Crystal; Symmetry; Case; Theory; Average electron effective mass [mₑ]
HfSnSi2O8; I-4m2; -; DFT (PBEsol); 0.42
Pb2TiSnO6; No. 123; -; r²SCAN+rVV10; 0.30
Ga6Al2P7As; P3m1; +0.75% biaxial strain in the (0001) plane; DFT (PBEsol); 0.18
Ba3HfZr2O9; Cmmm; -; DFT (LDA); 0.47
Zr3HfO8; No. 121; -; DFT (PBE); 0.84
Y2Sc3InN6; No. 8; -; DFT (PBE); 0.26
Sn3GeO8; No. 47; [001]–[010] shear strain: +1.5%; revPBE+D3; 0.23
Pb2LaNbO6; No. 25; uniaxial strain ε = -1% along [001]; DFT (PBE); 0.41